When Zr (α (hcp), P63/mmc) is measured, the mean surface energy is 1.9 J/m². We ran DFT-PBEsol on a (0001)-oriented hcp zirconium surface (10.2 Å thick film) and found that its surface energy σ is 1.79 J/m2.
We ran DFT-PBEsol on the neutral F vacancy (6-fold site) in Suzuki phase Li6MgF8 (30 atoms per supercell) and found that its average outward relaxation of the first-neighbor shell around the defect is 0.052 Å and its maximum host-atom displacement is 0.066 Å.
We ran DFT (LDA) on a (001)-oriented nickel surface (5.3 Å thick film) (remark: doubtful) and found that its total density of states (TDOS) at E_F is 1.800 states/eV per atom.
When a substitutional Ge impurity at the Si site in willemite-II trisilicon tetranitride (I-43d, No. 220) (substitution level 1/12) is calculated with rSCAN (remark: doubtful: it includes the strain energy of another functional's geometry), the energy of substitution is 2.62 eV.
We ran PW91 on a (100)-oriented orthorhombic ordered Hf0.5Ti0.5Si surface (Pmn21, No. 31) (7.4 Å thick film) and found that its work function is 3.79 eV.
When a (100)-oriented tetragonal WGeSi surface (I4mm, No. 107) (9.8 Å thick film) is calculated with DFT-PBEsol, the work function is 4.91 eV.
When a (010)-oriented orthorhombic ordered NbAs0.5P0.5 surface (Imm2, No. 44) (3.4 Å thick film) is calculated with DFT-r2SCAN (remark: doubtful: it includes the strain energy of another functional's geometry), the surface energy σ is 1.91 J/m2.
We ran PW91 on a (001)-oriented tetragonal ordered In0.5Ga0.5Bi surface (P42/nmc, No. 137) (19.7 Å thick film) and found that its work function is 4.23 eV.
When the (10-11) surface of GaAlO3 (R-3) (8.1 Å film) is calculated with DFT (LDA) (remark: doubtful: it includes the strain energy of another functional's geometry), the surface energy σ is 2.30 J/m2.
When orthorhombic Na4SeSO8 (F222, No. 22) is calculated with r2SCAN+D3(BJ)-ATM (remark: doubtful: it includes the strain energy of another functional's geometry), the alloy formation enthalpy from the Fddd parent compounds Na2SeO4 and Na2SO4 is 3.278 meV atom⁻¹.
We ran PW91 on a slab cut parallel to the (001) plane of cobalt metal (film thickness ~12 Å) and found that its net magnetization is 1.68 Bohr magnetons per atom.
We ran DFT-PBEsol on a (100) slab of costibite (cobalt sulfoantimonide) (3.6 Å thick film) and found that its surface energy σ is 0.90 J/m2.